Computed values

DFT-LDA gives Pd3Si (space group Pm-3m) (on the lattice of Ni3Si) a wavenumber of the lowest-lying optical phonon at the Brillouin zone centre (negative if imaginary) of 243.2 cm^-1. mBEEF gives BaSr3Mg2P4 (space group #8) an atomic volume of 27.9 Å³ per atom. HSE06 hybrid DFT gives Rb2NaLiZn2Se4 (space group #21) an atomic volume of 26.1 Å³ per atom. r2SCAN meta-GGA gives YCoF6 (space group #148) (at the lattice parameters of InCoF6) (remark: doubtful: the run may have ended in a false, metastable or unconverged electronic or spin state; without LO-TO splitting) a top zone-centre optical mode of 597 cm^-1. When ZnGeAs2 (I-42d) is measured, the band gap is 1.15 eV. HSE06 hybrid DFT gives chalcopyrite zinc germanium arsenide a theoretical electronic band gap of 1.05 eV. B3LYP gives Mg2CdZnO4 (space group #99) (-4.5% (001) biaxial strain) a theoretical electronic band gap of 2.11 eV. DFT (PBEsol) gives ilmenite-type LiNbO3 (space group R-3) (+1% biaxial strain in the (0001) plane) an E(ε) − E(0) of 2.169 meV/atom and a half-trace of the in-plane stress tensor (compression negative) of 3.102 GPa. optB86b-vdW gives MgRuZn (space group #74) a density of electronic states g(E) within roughly 0.2 eV on either side of the Fermi level of 0.494 states/eV per atom.